r2SCAN meta-GGA gives hydrogen in an interstitial position adjacent to an oxygen-for-arsenic substitution (H_{i}–O_{As}) in AlAs (charge +2, Cs symmetry, local vibrational mode: the highest of 7, mainly a stretch of O-H) an anharmonic fundamental wavenumber (along this mode alone) of 3276 cm-1, an anharmonic first-overtone wavenumber of 6309 cm-1, an anharmonic fundamental wavenumber (with D in place of H) of 2429 cm-1, an anharmonic H/D wavenumber ratio of 1.349 and an anharmonic change of the wavenumber (from the harmonic one) of -6.2 %.

r2SCAN meta-GGA predicts that a vacancy of W next to interstitial H in 2H-WS2 [P63/mmc] (2H polytype, at the measured lattice, charge 0, Cs symmetry, local vibrational mode: the highest of 3, mainly a stretch of S-H) has an anharmonic fundamental wavenumber (along this mode alone) of 2452 cm-1, an anharmonic first-overtone wavenumber of 4781 cm-1, an anharmonic fundamental wavenumber (with D in place of H) of 1784 cm-1, an anharmonic H/D wavenumber ratio of 1.374 and an anharmonic change of the wavenumber (from the harmonic one) of -4.7 %.

r2SCAN meta-GGA predicts that N on O's site next to interstitial H in cubic Y2O3 [Ia-3] (charge 0, C1 symmetry, local vibrational mode: the highest of 3, mainly a stretch of N-H) has an anharmonic fundamental wavenumber (along this mode alone) of 3127 cm-1, an anharmonic first-overtone wavenumber of 6099 cm-1, an anharmonic fundamental wavenumber (with D in place of H) of 2314 cm-1, an anharmonic H/D wavenumber ratio of 1.351 and an anharmonic change of the wavenumber (from the harmonic one) of -4.6 %.